Simulation summary

alpha-cadmium orthotellurate (biaxially strained by +2% in the (001) plane) was studied in RPBE, where its calculated smallest direct gap equals 0.516 eV. Within HSE06@PBE, lead fluoride (Fm-3m, cubic) is found to have a calculated smallest direct gap of 5.794 eV. Experiment gives it a band gap of 5.0 eV (cubic).